DFT results

2H-silicon carbide, under biaxial strain of +3% in the (0001) plane, other dimensions fixed; DFT-PBEsol; total energy per atom referenced to zero strain 32.75 meV per atom; avg. in-plane stress (+ = tension) 16.13 GPa
Nb3Sb (space group No. 223), ε_[001] = -2.4%, uniaxial; DFT-PBE; total energy per atom referenced to zero strain 9.254 meV per atom; axial stress under uniaxial loading (tensile positive) -6.736 GPa